Calculated properties

the aqueous cleavage of the Si-O bond of Si(CH2NH2)(OH)2-OSiH3 (a cluster model of a low-k film or a silane's monolayer) by water, 3 further explicit waters, in pure water, associative path
functional: r2SCAN-D4/SMD//B3LYP-D4
remark: this method missed its lab check
relative Gibbs energy of the pre-reactive complex (25 °C, separated reactants as zero): -28.7 kJ/mol
ΔG at 25 °C from the separated reactants to the first transition state (Si–O bond formation with hydrogen transfer): 23.8 kJ/mol
ΔG(INT) vs. separated reactants (adduct, 25 °C): -9.8 kJ/mol
Gibbs energy at 25 °C of the second transition state, where the silicon–oxygen bond breaks, referenced to infinitely separated reactants: 14.4 kJ/mol
relative Gibbs energy of the post-reaction complex (25 °C, separated reactants as zero): -30.0 kJ/mol